First-principles data

* monoclinic Ca2Ir3O8 in C2/m: r²SCAN crystallographic density D_x 7.71 g/cm3, energy relative to competing phases 55 meV per atom, cohesive energy per atom 5.34 eV atom⁻¹
* cubic Ru2HfSi in Fm-3m: r²SCAN crystallographic density D_x 11.69 g/cm3, cohesive energy per atom 6.75 eV atom⁻¹
* hexagonal LaTaSi3 in P6_3/mmc: r²SCAN crystallographic density D_x 6.92 g/cm3, energy relative to competing phases 15 meV per atom, cohesive energy per atom 5.82 eV atom⁻¹, total density of states (TDOS) at E_F 0.48 per eV per atom
* rhombohedral Zr5CN4 in R-3m: GGA-PBEsol crystallographic density D_x 7.26 g/cm3, energy relative to competing phases 13 meV per atom, total density of states (TDOS) at E_F 0.30 per eV per atom